Formula; System; Method; Remark; Result
reaction [Co(C₂H₃O₂)(H₂O)₅]²⁺ ⇌ [Co(C₂H₃O₂)(OH)(H₂O)₄]⁺ + H⁺ in aqueous solution; ligand, in any protonation state: acetate; r2SCAN-D4/SMD//B3LYP-D4 with no outer waters and a literature proton hydration energy; "the same calculation in ωB97M-V/SMD missed its lab check; the method's mean absolute error on like measurements is 4.0 log units"; acid ionization constant (pK_a) at 25 °C -1.8
aqueous reaction [Bi(SO₄)(H₂O)₆]+ + H₂O ⇄ [Bi(SO₄)(OH)(H₂O)₆] + H+; ligand, in any protonation state: sulfate; ωB97M-V/SMD//B3LYP-D4 with 12 explicit outer waters; "this method missed its lab check; the method's mean absolute error on like measurements is 1.6 log units"; "acid ionization constant (pK_a) at 25 °C 2.2; standard-state reaction Gibbs free energy (25 °C) 12.6 kJ/mol"
deprotonation of aqueous [Fe(C₃H₄N₂)₂(H₂O)₄]³⁺ to give [Fe(C₃H₄N₂)₂(OH)(H₂O)₃]²⁺ and H⁺; ligand, in any protonation state: pyrazole; PBE0-D3(BJ)/SMD//B3LYP-D4 with no outer waters and a literature proton hydration energy; "the same calculation in ωB97M-V/SMD missed its lab check; the method's mean absolute error on like measurements is 4.1 log units"; acid ionization constant (pK_a) at 25 °C -4.2
reaction [Pt(C₂H₃O₂)(H₂O)₃]⁺(aq) ⇌ [Pt(C₂H₃O₂)(OH)(H₂O)₂](aq) + H⁺(aq); ligand, in any protonation state: acetate; PBE0-D3(BJ)/SMD//B3LYP-D4 with no outer waters and a literature proton hydration energy; "the same calculation in ωB97M-V/SMD missed its lab check; the method's mean absolute error on like measurements is 4.1 log units"; acid ionization constant (pK_a) at 25 °C 3.3
reaction [Ca(SO₄)(H₂O)₇](aq) ⇌ [Ca(SO₄)(OH)(H₂O)₅]⁻(aq) + H₂O + H⁺(aq); ligand, in any protonation state: sulfate; ωB97M-V/SMD//B3LYP-D4 with 12 explicit outer waters; "this method missed its lab check; the method's mean absolute error on like measurements is 1.6 log units"; "acid ionization constant (pK_a) at 25 °C 13.8; standard-state reaction Gibbs free energy (25 °C) 78.8 kJ/mol"
H⁺ release from aqueous [LaF₂(H₂O)₆]⁺ with elimination of H₂O to form dissolved [LaF₂(OH)(H₂O)₄]; -; PBE0-D3(BJ)/SMD//B3LYP-D4 with 12 explicit outer waters; "the same calculation in ωB97M-V/SMD missed its lab check; the method's mean absolute error on like measurements is 2.2 log units"; acid ionization constant (pK_a) at 25 °C 10.1
the aqueous equilibrium [Pt(C5H7O2)(H2O)2]⁺ ⇌ [Pt(C5H7O2)(OH)(H2O)] + H⁺; ligand, in any protonation state: acetylacetonate; LC-ωPBE-D3(BJ)/SMD//B3LYP-D4 with no outer waters and a literature proton hydration energy; "the same calculation in ωB97M-V/SMD missed its lab check; the method's mean absolute error on like measurements is 4.1 log units; a structure keeps a stray imaginary mode"; acid ionization constant (pK_a) at 25 °C 5.3
reaction [Ba(C₂O₄)(H₂O)₈](aq) ⇌ [Ba(C₂O₄)(OH)(H₂O)₆]⁻(aq) + H₂O + H⁺(aq); ligand, in any protonation state: oxalate; LC-ωPBE-D3(BJ)/SMD//B3LYP-D4 with no outer waters and a literature proton hydration energy; "the same calculation in ωB97M-V/SMD missed its lab check; the method's mean absolute error on like measurements is 4.1 log units"; acid ionization constant (pK_a) at 25 °C 18.2
acid dissociation [Au(C₂H₄NO₂)(H₂O)] ⇌ [Au(C₂H₄NO₂)(OH)]⁻ + H⁺ in water; ligand, in any protonation state: glycinate; ωB97M-V/C-PCM//B3LYP-D4 with no outer waters and a literature proton hydration energy; the same calculation in ωB97M-V/SMD missed its lab check; acid ionization constant (pK_a) at 25 °C 3.7
reaction [Pt(NH₂OH)(H₂O)₃]²⁺ ⇌ [Pt(NH₂OH)(OH)(H₂O)₂]⁺ + H⁺ in aqueous solution; ligand, in any protonation state: hydroxylamine; ωB97M-V/SMD//B3LYP-D4 with 12 explicit outer waters; "this method missed its lab check; the method's mean absolute error on like measurements is 1.6 log units"; "acid ionization constant (pK_a) at 25 °C 0.5; standard-state reaction Gibbs free energy (25 °C) 2.6 kJ/mol"
formation of neutral [Ba(C₄H₄O₆)(H₂O)₆] from [Ba(C₄H₅O₆)(H₂O)₈]⁺ in aqueous solution with release of H⁺ and 2 H₂O; ligand, in any protonation state: L-tartrate; r2SCAN-D4/SMD//B3LYP-D4 with no outer waters and a literature proton hydration energy; "the same calculation in ωB97M-V/SMD missed its lab check; the method's mean absolute error on like measurements is 4.0 log units"; acid ionization constant (pK_a) at 25 °C 3.3
formation of neutral [Ce(C₂O₄)(OH)(H₂O)₄] from [Ce(C₂O₄)(H₂O)₇]⁺ in aqueous solution with release of H⁺ and 2 H₂O; ligand, in any protonation state: oxalate; PBE0-D3(BJ)/SMD//B3LYP-D4 with no outer waters and a literature proton hydration energy; "the same calculation in ωB97M-V/SMD missed its lab check; the method's mean absolute error on like measurements is 4.1 log units; a structure keeps a stray imaginary mode"; acid ionization constant (pK_a) at 25 °C 8.9
aqueous dissociation ([Ti(C₆H₇O₇)(OH)(H₂O)₃]^2+ = [Ti(C₆H₆O₇)(OH)(H₂O)₂]^+ + H₂O + H^+); ligand, in any protonation state: citrate; ωB97M-V/SMD//B3LYP-D4 with no outer waters and a literature proton hydration energy; "this method missed its lab check; the method's mean absolute error on like measurements is 4.1 log units"; "acid ionization constant (pK_a) at 25 °C -10.8; standard-state reaction Gibbs free energy (25 °C) -61.4 kJ/mol"
acid dissociation [As(C₆H₄O₂)(OH)] ⇌ [AsO(C₆H₄O₂)]⁻ + H⁺ in water; ligand, in any protonation state: catecholate; PBE0-D3(BJ)/SMD//B3LYP-D4 with no outer waters and a literature proton hydration energy; "the same calculation in ωB97M-V/SMD missed its lab check; the method's mean absolute error on like measurements is 4.1 log units"; acid ionization constant (pK_a) at 25 °C 12.0
aqueous equilibrium [Zn(C10H12N2O8)]²⁻ + H2O ⇌ [Zn(C10H12N2O8)(OH)]³⁻ + H⁺; ligand, in any protonation state: ethylenediaminetetraacetate; PBE0-D3(BJ)/SMD//B3LYP-D4 with 12 explicit outer waters; "the same calculation in ωB97M-V/SMD missed its lab check; the method's mean absolute error on like measurements is 2.2 log units"; acid ionization constant (pK_a) at 25 °C 12.6
the aqueous equilibrium [Ca(C6H5O2)(H2O)5]⁺ + H2O ⇌ [Ca(C6H4O2)(H2O)6] + H⁺; ligand, in any protonation state: catecholate; PBE0-D3(BJ)/SMD//B3LYP-D4 with 12 explicit outer waters; "the same calculation in ωB97M-V/SMD missed its lab check; the method's mean absolute error on like measurements is 2.2 log units"; acid ionization constant (pK_a) at 25 °C 8.7
H⁺ release from aqueous [Ag(C₂H₈N₂)(H₂O)₂]⁺ with elimination of H₂O to form dissolved [Ag(C₂H₈N₂)(OH)]; ligand, in any protonation state: ethylenediamine; PBE0-D3(BJ)/SMD//B3LYP-D4 with no outer waters and a literature proton hydration energy; "the same calculation in ωB97M-V/SMD missed its lab check; the method's mean absolute error on like measurements is 4.1 log units"; acid ionization constant (pK_a) at 25 °C 13.1